* bare (110) face of tungsten, methoxo(methyl)bis(methylcyclopentadienyl)hafnium adsorbed on a full inhibitor layer of butanal (bound by butanal → C4H7O* + ½ H2; 4.0 per nm²), less one molecule per cell,, 1.48 nm² periodic slab, gas held at 10 Pa: transition-state theory on optB88-vdW//r2SCAN+rVV10 (remark: not checked against measurements; with estimated vibrations) lg θ$_{eq}$ for molecular adsorption at 250 °C, with no reactions considered -3.1
* methylated amorphous SiO$_2$ with 2.8 Si-CH$_3$/nm² and 1.4 OH/nm² (model of SiOCH), bis(2,4-dimethylpentadienyl)ruthenium adsorbed on a full inhibitor layer of (dimethylamino)trimethylsilane (bound by SiMe3(NMe2) + H* → SiC3H9* + C2H7N; 0.7 per nm²), 1.45 nm² periodic slab, gas held at 10 Pa: transition-state theory on ωB97M-V//r2SCAN+rVV10 (remark: not checked against measurements; one patch of a glass that a learned potential made; the slab may have a lower form; with estimated vibrations) lg θ$_{eq}$ for molecular adsorption at 250 °C, with no reactions considered -8.7